We ran RPBE on rescaled r2SCAN geometries on a free-standing (100) slab, 0.72 nm thick, of Cu (copper) (space group Fm3̄m) (slab of 4 atomic layers, ordered H adlayer (7.8 atoms/nm²) on the top surface) (remark: not checked against measurements) and found that its adsorption energy per H atom (against ½ H2, negative if bound, without zero-point energy) is 0.06 eV.
When a free-standing 1.21 nm thick (110) film of NiAl (space group Pm-3m) (6 atomic layers, with 8.6 H atoms/nm² adsorbed in an ordered layer on the top face) is calculated with PBEsol on rescaled r2SCAN geometries (remark: not checked against measurements), the adsorption energy per H atom (against ½ H2, negative if bound, without zero-point energy) is -0.51 eV.